Q: What does PBEsol, harmonic give for DyPdSb (#186)?
A: The mean force constant of Sb (PBEsol) is 144 N/m.